Computed values

When AgPbSeF (#129) (-2% biaxial strain in the (001) plane) is calculated with HSE06, the a-axis length is 4.064 Å, the c-axis length is 9.735 Å, the volumetric mass density is 8.534 g cm⁻³, the average nearest-neighbour interatomic distance is 2.660 Å, the d_min(F–first shell) is 2.544 Å and the maximum first-shell F–neighbour separation r_max is 2.544 Å.
When Cs2AuBi (#63) is calculated with WC, the calculated smallest direct gap is 0.979 eV.
We ran MN15 on PbFCl-type BiOBr (-4.5% biaxial strain in the (001) plane) and found that its calculated smallest direct gap is 5.613 eV and its 50th-percentile optical transition energy is 8.531 eV. In the lab, unstrained BiOBr (P4/nmm) shows a smallest direct gap of 3.0 eV (293 K, optical absorption).
We ran r2SCAN+D3(BJ) on C4H12Cl2PtS2 (#14) (at 0.5 GPa) and found that its effective mass of electrons is 1.33 m_0.
When Ni3Pb (#221) is calculated with RPA@r2SCAN, the formation energy from the elements is 0.10 eV per atom.
We ran GGA-PBEsol on Ta2SnO6 (#15) (-1.5% biaxial strain in the (010) plane) and found that its calculated smallest direct gap is 2.123 eV.
We ran LDA on CuSiS2Se (#12) (+1.2% biaxial strain in the (001) plane) and found that its DOS near E_F (about ±0.2 eV) is 0.596 states/eV per atom.
When BaPt3Cu2 (#191) is calculated with GGA-PBEsol, the DOS near E_F (about ±0.2 eV) is 0.526 states/eV per atom, the Hill-averaged shear modulus G_H is 65.90 GPa, the VRH Young's modulus is 172.0 GPa, the C11 is 235.0 GPa, the C12 is 102.3 GPa and the C13 is 100.9 GPa.
We ran HSE06 on YZnIn (P-6m2) (remark: doubtful: it includes the strain energy of another functional's geometry) and found that its energy difference ΔE with respect to the C2/m phase is -7.15 meV per atom.
When Pt5Ag3 (#38) (-0.5% biaxial strain in the (001) plane) is calculated with EAM (force field), the strain energy per atom is 0.663 meV per atom and the avg. in-plane stress (+ = tension) is -1.358 GPa.
We ran r²SCAN on Au2Ag2Ga (#15) and found that its volume is 17.2 Å³ per atom.
When HgAsP (#156) is calculated with r²SCAN (remark: doubtful: it relaxed to a cell whose proportions differ from the given one's by over 8%), the volume is 26.2 Å³ per atom.
We ran PET-MAD-S 1.6 (machine-learned potential) on Mg6Ag2Ga (P-3m1) (remark: without LO-TO splitting) and found that its highest phonon wavenumber at q = 0 (without LO–TO splitting) is 288 cm^-1.
We ran GGA-PBEsol on Mg4Zn2STe5 (P3m1) (on the lattice of Mg4Sn2STe5) and found that its DOS near E_F (about ±0.4 eV) is 0.220 states/eV per atom.
We ran r²SCAN on TiCo4Al3 (#139) (at 6 GPa) and found that its magnetic moment is 0.16 Bohr magnetons per atom.
We ran WC+SOC on Pd5AgSe (#123) and found that its calculated energy band gap is 0.00 eV.
When Bi2Ge3O9 (P63/m) (-1.2% biaxial strain in the (11-20) plane) is calculated with r2SCAN0, the calculated energy band gap is 5.49 eV.
When Ca2VO3 (#71) is calculated with r²SCAN, the largest local spin magnetic moment μ_spin is 2.519 μB.
We ran HSE06 on BeCu2ZrS4 (#40) and found that its volumetric mass density is 4.134 g cm⁻³, its average nearest-neighbour interatomic distance is 2.197 Å, its a-axis length is 7.424 Å, its lattice parameter b is 8.692 Å and its c-axis length is 8.854 Å.
When Ti3SSe3Te2 (#156) (on the lattice of Zr3SSe3Te2) is calculated with r2SCAN-L, the calculated energy band gap is 0.00 eV.
When VNi2Te6 (#12) (at 6 GPa) is calculated with BEEF-vdW, the magnetic moment is 0.18 Bohr magnetons per atom.
We ran M06-SX on SnMoSe3Te (#6) and found that its calculated energy band gap is 0.00 eV.
When Sr3ZrTi2O9 (#65) (at 6 GPa) is calculated with r²SCAN, the calculated smallest direct gap is 2.969 eV.
We ran PET-OMat-S (machine-learned potential) on BaLaMn2S5 (P4/mmm) and found that its volume is 23.0 Å³ per atom.